DFT results

formula & space group & method & remark & energy of mixing from BaSnO3 and BaZrO3 in the Pm-3m structure [meV/atom] \\
\hline
Ba$_2$ZrSnO$_6$ & Fm-3m & optPBE-vdW & doubtful: the cell and its end members may not have kept one structure & -26.71 \\